First-principles data

Compound	Case	Method	Remark	Result
GaN(10-10) terminated by one F per top Ga and one H per top N, with 1.0 N/nm² substituted by 3 F apiece	0.99 nm² cell	r²SCAN+rVV10	a rebuilt layer, which a real surface needn't reach	mean Bader charge (added F bonded to 1 Ga) -0.73 e; mean F-Ga bond length (added F bonded to 1 Ga) 1.754 Å
I adsorbed on clean Si(111)-2×2 (adatom and rest-atom structure), 1.3 atoms/nm²	1.53 nm² cell	r²SCAN+rVV10	a rebuilt layer, which a real surface needn't reach	mean Bader charge (added I bonded to 1 Si) -0.54 e; mean I-Si bond length (added I bonded to 1 Si) 2.485 Å